{"formula": "near-interface oxygen interstitial in SiO2/4H-SiC(1-100)", "case": "in a-SiO2, 0.1 Å from interface 2, nearest neighbours 1 C + 2 Si (q = +2) and 2 Si (q = -2)", "xc": "HISS", "remark": "one site in one model; one charge is only metastable; its rebonding leaves an atom further out short of a bond; its depth differs with its charge; the same calculation in HSE06 missed its lab check", "E_t − E_v (0/-1), 4H-SiC [eV]": 3.75}
{"formula": "ordered AlSb0.125As0.875", "sg": "F-43m", "case": "Ir incorporated on the Al sublattice (IrAl), site 16e of an ordered alloy, neighbours 3×As and 1×Sb, ⟨d⟩ = 2.49 Å", "xc": "DD-RSH-CAM", "remark": "spin-orbit coupling matters here, and is left out; less sure for a partly filled d or f shell", "transition level ε(+/0) measured from the VBM [eV]": 0.67, "transition level ε(+/0) measured down from the CBM [eV]": 1.11, "transition level ε(0/-) measured from the VBM [eV]": 1.32, "transition level ε(0/-) measured down from the CBM [eV]": 0.46}
{"formula": "amorphous indium gallium zinc oxide with an atomic ratio of In:Ga:Zn = 1:1:2", "case": "Ga atom (bonded to 4 O; 3.00 Å from the defect) at interstitial H (charge +1; as a hydroxyl; nearest metals Zn at 2.4 Å, In at 2.6 Å, In at 2.7 Å, Zn at 2.9 Å and Zn at 3.0 Å)", "xc": "r2SCAN meta-GGA", "remark": "such values missed their lab check; a learned potential made the glass", "⁷¹Ga quadrupole coupling constant (C_Q) [MHz]": -16.3, "EFG asymmetry parameter η": 0.77}
{"formula": "Mo", "sg": "Im-3m", "case": "interstitial-substitutional H-S pair (S on the Mo site), supercell: 108 sites, separation: 2.18 Å, shared host neighbors: none, Mo neighbors of H: 3", "xc": "r2SCAN meta-GGA", "change in relaxation volume upon pair formation [Å^3]": 2.3, "maximum displacement d_max of the host atoms [Å]": 0.09, "net Bader charge of hydrogen [e]": -0.42, "d_min(H-Mo) [Å]": 1.84, "net Bader charge of sulfur [e]": -1.00, "d_min(S-Mo) [Å]": 2.40}
{"formula": "α-Al2O3", "sg": "R-3c", "case": "C on Al's site next to a vacancy of Al, in its lowest form at each charge", "xc": "HSE06 hybrid DFT", "remark": "not checked against measurements", "relaxation volume in charge state -2 with the Fermi level at the valence band maximum [Å^3]": 6.5, "relaxation volume (charge state -2, electron reservoir at the CBM) [Å^3]": -10.0, "rate of change of the formation energy with equibiaxial tensile strain in (001), charge -2, Fermi level at the top of the valence band [meV/%]": -178, "formation energy change per unit tensile strain under [100] uniaxial stress, q = -2, E_F at the valence band maximum [meV/%]": -63}
{"formula": "initially clean Si(100)-p(2×2) (asymmetric dimers) with 1.7 HCl/nm² added", "case": "recoil ejection of SiCl from the surface, entire SiCl fragment knocked perpendicularly away from the surface, initially held by 3 Si–Si bonds with its Si atom 1.94 Å lower than the highest atom, lateral cell area 1.18 nm², 0 K", "xc": "r²SCAN+rVV10 on r²SCAN geometries", "remark": "the same calculation in r2SCAN missed its lab check on differences between elements' cohesive energies", "energy to remove a neutral SiCl fragment to infinity without any relaxation [eV]": 6.37}
{"formula": "gas-phase reaction Cr(PF3)5 → Cr(PF3)4 + PF3", "xc": "a collision-limit estimate on ωB97M-V//PBE0-D3(BJ)", "remark": "not checked against measurements", "common logarithm of an upper bound on the high-pressure-limit rate constant in s⁻¹ at 200 °C": 1.9, "common logarithm of an upper bound on the high-pressure-limit rate constant in s⁻¹ at 300 °C": 4.9, "common logarithm of an upper bound on the high-pressure-limit rate constant in s⁻¹ at 400 °C": 7.0}
{"formula": "amorphous HfO2 surface with F at an areal density of 6.7 atoms/nm²", "case": "F atom (bonded to H, and to Hf of the surface; donating an H bond to F) of intact adsorbed HF, surface concentration Γ = 0.84 nm⁻²", "xc": "PBEsol ΔSCF on r²SCAN+rVV10 geometries", "remark": "not checked against measurements; one small patch, and a learned potential made the glass; the surface is metastable, as it has a lower form; at best metastable, as a reacted form is lower; a bond of the surface opens", "F 1s binding energy shift relative to F bonded to H in gas-phase HF [eV]": -1.53}
{"formula": "a bilayer of GaSe-type GaInSe2 (Se-Ga-In-Se from the bottom) on ZrSe2 midway between AbC AbbA and AbC BccB stacking", "case": "sites lettered from the bottom, anions in capitals, strained to a common lattice", "xc": "optB86b-vdW", "remark": "not checked against measurements", "electrostatic potential step Δφ across the slab (vacuum above minus below) [mV]": -200.7}
{"formula": "zinc-blende BP", "case": "C interstitial (C_{i}), 1 × 10²⁰ neutral defects per cubic centimeter", "xc": "HSE06 (partly with r²SCAN force constants) + T-matrix and Boltzmann transport", "remark": "the same calculation in r2SCAN missed its lab check; from a small supercell, whose images affect the defect strongly", "drop in κ_lat at T = 300 K [%]": 75, "added lattice thermal resistivity Δ(1/κ_L) at 300 K [m K/kW]": 5.6}
{"formula": "pristine Co(0001)", "case": "Ti atom (in Cl2Ti; bonded to 2 Cl, and to 4 Co of the surface) of the adsorbed product of the step TiCl3* → TiCl2* + Cl* (earlier: TiCl4 dissociates at its bond to Cl), surface concentration Γ = 1.19 nm⁻²", "xc": "r²SCAN ΔSCF on r²SCAN+rVV10 geometries", "remark": "its lab check passed, but had no case like this; its calibration, in a metal, may not carry over; the product may have lower forms; about the mean of a spin-split line; less sure for a transition metal in a compound", "Ti 2p3/2 BE (vs. E_F, one-point calibration to experiment) [eV]": 453.99}
{"formula": "gas-phase reaction of RhF6 with CH3C(O)OH to form Rh(CH3C(O)O)F5 by proton transfer and HF elimination", "xc": "PBE0-D3(BJ)//ωB97X-D3(BJ)", "remark": "the same calculation in ωB97M-V missed its lab check on activation energies", "298 K activation enthalpy along the spin-quartet route from the free reactants [kJ mol⁻¹]": 3.9}
{"formula": "Zr at the Σ3 (112)[1-10] symmetric tilt grain boundary in fcc Rh", "case": "one solute atom per 0.71 nm²", "xc": "r2SCAN meta-GGA", "remark": "only its sign was checked against measurements", "Rice-Wang ΔW_sep per solute, no solute migration to a better surface site after cleavage (< 0 embrittling) [eV]": -0.03, "Δ(2γ_int), solute left at its as-cleaved site [J/m²]": -0.01}
{"formula": "amorphous indium gallium zinc oxide with an atomic ratio of In:Ga:Zn = 3:1:1", "case": "O atom (bonded to 4 In; to 3 In without the defect; 3.74 Å from the defect) at an O vacancy with one H 3.4 Å away (charge -1; as H on metal; the missing O was bonded to 2 In, 1 Ga and 1 Zn; the metals nearest to the vacant site are In at 1.9 Å, In at 1.9 Å, In at 2.5 Å, Zn at 2.5 Å and Ga at 3.3 Å)", "xc": "r2SCAN meta-GGA", "remark": "not checked against measurements; a learned potential made the glass; metals trap two of the electrons, and in HSE06 such forms are almost never as stable as charge +1; without the cell's charged background, about 0.2 eV higher per unit of positive charge; with the core hole its sign may differ", "O 1s binding energy shift in the initial-state approximation, relative to the O mean in the pristine film [eV]": 0.18, "O 1s binding energy shift in the initial-state approximation, relative to the same atom without the defect [eV]": 0.48}
{"formula": "VN", "sg": "P-6m2", "case": "K on V's site, rich limits set by the pure elements or spontaneous vacancies, ignoring other compounds", "xc": "r2SCAN meta-GGA", "remark": "not checked against measurements; a structure wasn't relaxed in its final electronic state", "solution energy of K under V-rich conditions, relative to bulk K [eV]": 9.92, "solution energy of K under N-rich conditions, relative to bulk K [eV]": 7.21}
{"formula": "OH-terminated α-cristobalite SiO2(101) with 4.9 single Si-OH groups per nm²", "case": "loss peak (mostly the symmetric C-H stretch of CH3 bonded to Si) in the infrared difference spectrum (after less before, reacting groups only, field normal to the surface, 20 cm-1 line width) of the step O-SiMe3* + ZrCl4 → O-ZrCl3* + SiMe3Cl (earlier: SiMe3(NMe2) binds at O-H and loses NMe2 as HNMe2), in-plane cell area of 1.6 nm²", "xc": "r²SCAN+rVV10", "remark": "not checked against measurements; the product may have lower forms", "magnitude of the negative IR difference peak per cell, as the intensity of one line of equal height [km/mol]": 2.1}
{"formula": "hydroxylated monoclinic-phase ZrO2(-111) at 4.5 bridging OH per nm²", "case": "reaction O-H* + ZnEt2 → O-ZnEt* + C2H6 (first ligand exchange), in-plane supercell area of 1.33 nm²", "xc": "r²SCAN+rVV10", "reaction-induced change in the cell's outward surface dipole, with any gaseous byproduct removed, relative to the surface before the step [e Å]": 0.07}
{"formula": "GaSb", "sg": "F-43m", "case": "strained along the (100) plane normal, no lateral cell relaxation", "xc": "r2SCAN meta-GGA", "in-plane normal stress in the [010] direction at the highest stress (tensile positive, compressive negative) [GPa]": 3.35, "normal stress along the in-plane direction transverse to [010] at the highest stress (tensile positive, compressive negative) [GPa]": 3.35, "smallest gallium–antimony separation at maximum stress between atoms that were neighbours at zero strain [Å]": 2.98, "maximum Ga–Sb bond length at peak stress (bonds as defined in the unstrained crystal) [Å]": 2.98}
{"formula": "gas-phase silyl group transfer between IrCl(CO)3 and Si2Cl6 producing Ir(SiCl3)(CO)3 and SiCl4", "xc": "transition-state theory with Eckart tunneling on ωB97M-V//ωB97X-D3(BJ)", "remark": "not checked against measurements", "log10 P_rxn (per collision, T = 100 °C, high-pressure limit)": -21.1, "log10 P_rxn (per collision, T = 200 °C, high-pressure limit)": -18.0, "log10 P_rxn (per collision, T = 300 °C, high-pressure limit)": -16.0, "log10 P_rxn (per collision, T = 400 °C, high-pressure limit)": -14.5}
{"formula": "bare NiAl(110)", "case": "ordered monolayer of the phosphonic acid C6H7O3P (R-PO(OH)2 → RPO3* + H2, R = phenyl), 3.46 molecules per nm², 2 per cell", "xc": "BEEF-vdW on rev-vdW-DF2 geometries", "remark": "this kind of calculation missed its lab check; such changes were mostly too negative; the molecules pull a cation off the surface, and may etch it", "Φ_coated − Φ_uncoated [eV]": -1.76}
{"formula": "grain boundary diffusion of Si along the Σ5 (310)[001] symmetric tilt grain boundary in fcc Ir", "xc": "r2SCAN meta-GGA", "remark": "this method missed its lab check", "relative energy of substitutional Si, referenced to the most stable Si state there [eV]": 0.03, "excess energy of the Si_Ir–V_Ir defect complex over the most favorable Si state there [eV]": 1.16, "energy of the Si interstitial/interstitialcy relative to the lowest-energy Si configuration there [eV]": 0.00}
{"formula": "Si(OH)2(CH3)(OSi(OH)3) + H2O2 → Si(OH)2(CH3)(OOH) + Si(OH)4 (in water)", "case": "1 M undissociated species in pure water, implicit solvent only", "xc": "ωB97M-V/SMD//B3LYP-D4", "remark": "checked against only a few measurements", "reaction Gibbs energy Δ_rG at 25 °C [kJ mol⁻¹]": 25.2, "electronic reaction energy [kJ mol⁻¹]": 32.7}
{"formula": "ZrSiO4", "sg": "I41/amd", "case": "Ru incorporated on the Zr sublattice (RuZr)", "xc": "DD-RSH-CAM", "r_min(Ru–O), charge state q = +2 [Å]": 1.92, "off-centre displacement of the Ru atom at charge +2 [Å]": 0.17, "r_min(Ru–O), charge state q = +1 [Å]": 1.94, "off-centre displacement of the Ru atom at charge +1 [Å]": 0.36, "r_min(Ru–O), charge state q = 0 [Å]": 2.01, "off-centre displacement of the Ru atom at charge 0 [Å]": 0.09}
{"formula": "non-crystalline In-Ga oxide of metal composition In:Ga = 1:5", "case": "O atom (of a hydroxyl; neighbours Ga at 1.86 Å (which has 4 O), In at 2.11 Å (6 O); H at 0.986 Å; 0.99 Å from the defect) at interstitial H (charge -1; as a hydroxyl; nearest metals Ga at 2.2 Å, Ga at 2.4 Å, In at 2.7 Å, In at 3.0 Å and Ga at 3.2 Å)", "xc": "r2SCAN meta-GGA", "remark": "not checked against measurements; a learned potential made the glass; metals trap two of the electrons, and in HSE06 such forms are almost never as stable as charge +1; includes a lasting rearrangement of the glass; without the cell's charged background, about 0.2 eV higher per unit of positive charge; with the core hole its sign may differ", "O 1s binding energy shift in the initial-state approximation, relative to the O mean in the pristine film [eV]": 0.10, "O 1s binding energy shift in the initial-state approximation, relative to the same atom without the defect [eV]": -0.47}